Formula & Space group & Case & Theory & Remark & Result & observed \\
\hline
Ba4O3 & No. 215 & - & HSE06 & - & volume 32 Å³ per atom & - \\
TaNbCo4Al6 & No. 139 & - & optPBE-vdW & - & formation energy -0.5 eV per atom & - \\
CsNaLiTaS4 & I-4 & at 1 GPa & r2SCAN & - & theoretical smallest direct gap 2.954 eV & - \\
MnFe2Al2In & I4/mmm & - & PBEsol & - & density of states within about 0.4 eV of the Fermi level 1.009 states/eV per atom; spin polarisation near the Fermi level -53.20 %; shear modulus (Hill average) 57.39 GPa; Young's modulus (Hill average) 150.1 GPa; highest zone-centre vibration of the computed cell 376.3 cm⁻¹; largest spin moment on one atom 2.694 μB & - \\
PtHgS2 & No. 156 & - & HSE06 & doubtful: it relaxed to a cell whose proportions differ from the given one's by over 8% & mean electron effective mass 0.40 electron masses & - \\
chalcopyrite AgGaS2 & No. 122 & - & PBEsol & - & lowest optical phonon at the zone centre (negative if imaginary) 33.31 cm⁻¹ & - \\
W3Cr5 & No. 123 & - & r2SCAN+rVV10 & - & density of states within about 0.2 eV of the Fermi level 0.561 states/eV per atom & - \\
Rb2InSbTe4 & No. 10 & - & r2SCAN & - & volume 37 Å³ per atom & - \\
Mg2Au4Se5S3 & P1 & - & HSE06 & - & mean distance from S to its 2 nearest neighbours 2.372 Å & - \\
AgLiAl2Se4 & No. 82 & - & SCAN & doubtful: it includes the strain energy of another functional's geometry & formation energy -1.0 eV per atom & - \\
Mg2Sc2N2SO & I4/mmm & - & PBEsol & doubtful: the cell and its end members may not have kept one structure & energy of mixing from MgScNO and MgScNS in the P4/mmm structure 49.14 meV/atom & - \\
VGaF6 & No. 148 & in the NiGaF6 lattice & PBEsol+DMFT & - & largest lasting moment of a d shell in the paramagnet 1.969 μB; largest instantaneous moment of a d shell 2.083 μB & - \\
Si & No. 206 & +3% [001] uniaxial strain & PBEsol & doubtful: differences from other cells or methods may come from unequal k-meshes, smearings or other settings; without LO-TO splitting & highest zone-center phonon frequency 452 cm⁻¹ & unstrained Si (Fd-3m): highest zone-centre phonon 520 cm⁻¹ (Raman scattering) \\
ordered In0.5Ga0.5N & No. 156 & -1% [0001] uniaxial strain & r2SCAN & - & lowest optical phonon at the zone centre (negative if imaginary) 105.7 cm⁻¹ & - \\
chalcopyrite AgInS2 & I-42d & - & PBEsol & - & theoretical band gap 0.3 eV & band gap 1.87 eV (tetragonal chalcopyrite) \\
AlBNP & No. 156 & -3% strain along [1-100], no Poisson relaxation & PBEsol & - & energy relative to the unstrained cell 12.52 meV/atom; uniaxial stress, positive in tension -11.75 GPa & - \\
Ca4Zr3PbO12 & No. 229 & - & r2SCAN & - & hole mass (harmonic mean over directions) 1.300 m_e & - \\
Mg2Au4SeS7 & No. 1 & - & HSE06 & - & formation energy -0.4 eV per atom & - \\
Rb4AuICl2 & P2/m & - & HSE06+BSE & - & binding energy of the lowest direct exciton 1.500 eV & - \\
Ti4NbWAl6 & C2/m & - & PET-OMat-S (machine-learned potential) & - & formation energy -0.3 eV per atom & - \\
PbCrF6 & No. 166 & - & WC & - & net magnetic moment 0.2 μB per atom & - \\
K2LiAlH6 & No. 225 & - & QSGW+BSE & - & binding energy of the lowest direct exciton 0.648 eV; refractive index at 589 nm with excitons 1.816 & - \\
TiPt2Se4Te2 & No. 164 & -2% [11-20] uniaxial strain & HSE06+D3(BJ) & - & density of states within about 0.2 eV of the Fermi level 0.164 states/eV per atom; spin polarisation near the Fermi level 55.26 %; largest spin moment on one atom 0.291 μB; energy relative to the unstrained cell 1.938 meV/atom; uniaxial stress, positive in tension -2.300 GPa & - \\
NaSrIrH6 & No. 216 & - & SevenNet-l3i5 (machine-learned potential) & without LO-TO splitting & highest zone-center phonon frequency 2234 cm⁻¹ & - \\